Relaxed structures from a DFT study of the gas-phase ligand exchange Sn(CH3)4 + AlCl3 → Sn(CH3)3Cl + Al(CH3)Cl2

They can include metastable forms and fragments. Learned potentials proposed many of the starting structures.

The products' complex (1 Al, 4 C, 3 Cl, 12 H and 1 Sn atoms, singlet), relaxed in ωB97X-D3(BJ):
21
pbc="F F F"
Sn 0.491 -0.582 0.984
C -1.667 1.967 -2.176
H -2.291 1.883 -3.082
H -1.492 3.04 -1.994
H -2.257 1.572 -1.333
C -1.615 -0.592 0.864
H -2.016 -1.245 1.654
H -1.945 -0.955 -0.117
H -1.99 0.429 1.027
C 1.18 0.193 2.835
H 0.982 -0.529 3.642
H 2.262 0.38 2.788
H 0.664 1.135 3.07
C 1.657 -2.199 0.297
H 1.014 -2.977 -0.135
H 2.333 -1.835 -0.489
H 2.248 -2.613 1.127
Al 0.001 1.011 -2.405
Cl -0.14 -1.132 -2.36
Cl 1.413 1.713 -3.813
Cl 1.168 1.335 -0.385

The reactants' complex (1 Al, 4 C, 3 Cl, 12 H and 1 Sn atoms, singlet), relaxed in ωB97X-D3(BJ):
21
pbc="F F F"
Sn 0.311 -0.473 -0.81
C 0.866 1.05 -2.181
H 0.001 1.687 -2.417
H 1.238 0.608 -3.117
H 1.659 1.681 -1.754
C -1.343 -1.628 -1.472
H -2.2 -0.977 -1.699
H -1.645 -2.346 -0.696
H -1.081 -2.188 -2.382
C -0.382 0.574 0.979
H -0.678 -0.244 1.653
H 0.506 1.139 1.301
H -1.213 1.192 0.609
C 1.954 -1.659 -0.175
H 2.366 -2.23 -1.02
H 2.75 -1.022 0.236
H 1.636 -2.368 0.603
Al -1.087 1.651 2.828
Cl -0.792 3.66 2.281
Cl -3.086 1.009 2.949
Cl 0.222 0.885 4.285
